Task: estimate the r²SCAN result for Hf2ON2 (space group P1, no. 1).
Answer: electron effective mass 0.73 m_e

Q: What does r²SCAN give for Ba20RhRu11O48 (space group Pm, no. 6)?
A: The nearest neighbours (Ru–O) is 1.85 Å, the nearest neighbours (Rh–O) is 2.02 Å and the nearest neighbours (Ba–O) is 2.51 Å.

Task: estimate the r²SCAN result for Sc2GaAl2 (space group Amm2, no. 38).
Answer: nearest neighbours (Ga–Al) 2.55 Å, nearest neighbours (Sc–Ga) 2.89 Å and nearest neighbours (Sc–Al) 2.90 Å

Task: estimate the r²SCAN result for ThSiSe (space group I4/mmm).
Answer: plasma frequency 2.91 eV, rms Fermi velocity 7.31 ×10⁵ m/s, resistivity times mean free path 46.9 ×10⁻¹⁶ Ω m², lowest plasma frequency 0.63 eV, highest plasma frequency 3.53 eV and resistivity times mean free path along best axis 32.1 ×10⁻¹⁶ Ω m²

Q: What does r²SCAN give for BaAgIn2Ga (space group I4mm, no. 107)?
A: The resistivity times mean free path along worst axis is 21.2 ×10⁻¹⁶ Ω m².

Q: What does r²SCAN give for ZrVW (space group Imma)?
A: The absorption of a small sphere in water (400 to 700 nm) is 10 μm²/μm³ and the absorption of a small sphere in water (700 to 1350 nm) is 3.8 μm²/μm³.

Task: estimate the r²SCAN result for Nb4Mn2In5 (space group P2/m, no. 10).
Answer: plasma frequency 2.19 eV, rms Fermi velocity 2.94 ×10⁵ m/s, resistivity times mean free path 31.7 ×10⁻¹⁶ Ω m², lowest plasma frequency 1.16 eV, highest plasma frequency 2.93 eV and resistivity times mean free path along best axis 18.6 ×10⁻¹⁶ Ω m²

Task: estimate the HSE result for C26H24N2O10S2Zn (space group P-1, no. 2).
Answer: calculated least direct gap 3.58 eV and calculated band gap with spin-orbit coupling 3.56 eV

Task: estimate the r²SCAN result for SrAg12 (space group I4/mmm, no. 139).
Answer: nearest neighbours (Ag–Ag) 2.75 Å and nearest neighbours (Sr–Ag) 3.39 Å

Q: What does r²SCAN give for ScIrGa2 (space group Cmcm, no. 63)?
A: The field gradient Vzz (Sc) is -4.37 ×10²¹ V/m², the field gradient's asymmetry (Sc) is 0.74, the quadrupole coupling size (Sc) is 23.2 MHz, the highest NQR line (Sc) is 4.69 MHz, the field gradient Vzz (Ga) is 4.98 ×10²¹ V/m² and the field gradient's asymmetry (Ga) is 0.09.

Task: estimate the r²SCAN result for Ca3Ce2TiAs6 (space group C2/m).
Answer: electron effective mass 1.80 m_e

Task: estimate the r2SCAN+rVV10 result for C4H10SeSn (space group P2_1/c, no. 14).
Answer: electron density of states mass 2.5 m_e, effective density of conduction states at 300 K 1e+20 per cm³, distance to the next conduction band 0.10 eV, hole mass 2.3 m_e, hole density of states mass 3.4 m_e and effective density of valence states at 300 K 1.6e+20 per cm³

Task: estimate the r²SCAN result for Zr4Co2In5 (space group P2/m, no. 10).
Answer: volume 20 Å³/atom

Task: estimate the r²SCAN result for CrFeRuSi (space group F-43m).
Answer: electrons per atom (filled shells, Cr 3d) 5.0, band centre from the valence band top (filled shells, Cr 3d) -2.26 eV, electrons per atom (filled shells, Fe 3d) 7.0, band centre from the valence band top (filled shells, Fe 3d) -1.80 eV, electrons per atom (filled shells, Ru 4d) 7.5 and band centre from the valence band top (filled shells, Ru 4d) -3.36 eV

Q: What does r²SCAN give for CuSnP (space group P-6m2, no. 187)?
A: The states at Fermi level with spin-orbit coupling is 0.23 per eV per atom.

Task: estimate the r²SCAN result for ordered BaCd0.5Zn0.5AsF (space group P-4m2, no. 115).
Answer: distance to the next valence band 0.00 eV

Task: estimate the r2SCAN+rVV10 result for Zn2(O2)F4 (space group C2/m, no. 12).
Answer: field gradient Vzz (Zn) 4.07 ×10²¹ V/m², field gradient's asymmetry (Zn) 0.03, quadrupole coupling size (Zn) 12.0 MHz, highest NQR line (Zn) 3.60 MHz, field gradient Vzz (O) 14.3 ×10²¹ V/m² and field gradient's asymmetry (O) 0.02

Task: estimate the r²SCAN result for YbPdAl (space group Pnma, no. 62).
Answer: electrons per atom (filled shells, Yb 5d) 1.8, band centre from the Fermi level (filled shells, Yb 5d) -2.96 eV, electrons per atom (filled shells, Yb 4f) 13.7, band centre from the Fermi level (filled shells, Yb 4f) -0.32 eV, electrons per atom (filled shells, Pd 4d) 9.3 and band centre from the Fermi level (filled shells, Pd 4d) -3.68 eV

Q: What does r²SCAN give for Mg2NiIn (space group P4/mmm, no. 123)?
A: The unscreened plasma energy of free electrons is 6.70 eV, the least unscreened plasma energy over polarisations is 6.57 eV, the lowest plasmon is 12.19 eV, the plasmonic quality −ε1/ε2 at 633 nm is 0.76, the sunlight absorbed by an opaque piece is 25 % and the daylight through a 10 nm film is 21 %.

Task: estimate the r²SCAN result for NiCoPdS4 (space group Imma, no. 74).
Answer: states at the Fermi level per eV per atom of its element (Ni 3d) 0.22, states at the Fermi level per eV per atom of its element (Co 3d) 0.41, states at the Fermi level per eV per atom of its element (Pd 4d) 0.52 and states at the Fermi level per eV per atom of its element (S 3p) 0.32

Q: What does r2SCAN+rVV10 shifted to the HSE06 gap give for CsInP2S7 (space group C2)?
A: The refractive index at 589 nm (perpendicular to the ab plane) is 2.25, the refractive index at 589 nm (along b) is 2.33 and the refractive index at 589 nm (along a) is 2.37.

Q: What does r²SCAN give for NbFeGe (space group Amm2)?
A: The elastic constant (C44) is 83.9 GPa, the elastic constant (C55) is 121 GPa and the elastic constant (C66) is 123 GPa.

Q: What does r²SCAN give for Al7C3N3 (space group P6_3mc, no. 186)?
A: The colour CIELAB (L*) is 48, the colour CIELAB (a*) is 1, the colour CIELAB (b*) is -3 and the colour CIELAB (C*) is 4.

Q: What does r2SCAN+rVV10 give for C11H13Cl2N3O8 (space group P2_1, no. 4)?
A: The hole mass (along a) is 1.8 m_e.